Formula, Space group, Case, Theory, Remark, Result
tetragonal Ti₅MnRh₄, "P4/mmm, tetragonal", -, r2SCAN + SOC, -, anisotropy constant K -0.022 MJ/m³; anisotropy energy E_ani -0.020 meV per magnetic atom
PtSn2 on Ga2AsSb(001), -, -, r2SCAN with HSE06 band edges, this method failed its lab check, n-SBH 0.14 eV; p-SBH 0.27 eV
orthorhombic Zr₃PdS, "Cmcm, orthorhombic", -, r2SCAN, -, width of the hyperbolic region 0.00 eV
La2MgGa, P4/mmm, -, r2SCAN, -, A^U 1.8
monoclinic NbP₄O₁₂, "C2/c, monoclinic", at a temperature of 300 K, r2SCAN, -, frequency ω at which the normalized cumulative κL of 100 nm grains reaches 90% 335 cm⁻¹
Sc2Mn3Co, Cmcm, -, r2SCAN, -, average spin moment per Co atom including induced moments 0.43 μB
rutile tin dioxide, "P4₂/mnm, tetragonal", fluorine replacing oxygen (F_O), DD-RSH-CAM, further charges may be stable, (+/0) defect level above the top of the valence band 4.12 eV
orthorhombic Ca₄PdN₂, "Cmcm, orthorhombic", nitrogen vacancy (V_N), DD-RSH-CAM, further charges may be stable, (2+/+) defect level above the top of the valence band 0.14 eV; (2+/+) defect level below the bottom of the conduction band 0.58 eV